monoclinic ZrO2 (space group P21/c), La on Zr's site next to interstitial H, charge 0, atom: Zr with 7 O at 2.12 to 2.20 Å and 1 H at 2.32 Å, 2.3 Å from the defect | r2SCAN ΔSCF (remark: such values missed their lab check, which had only other elements) | Zr 3d core-level binding energy shift from the defect-free crystal 0.19 eV | initial-state Zr 3d binding-energy shift with respect to the pristine crystal 0.19 eV | final-state term of the Zr 3d CLS (referenced to the defect-free bulk) 0.00 eV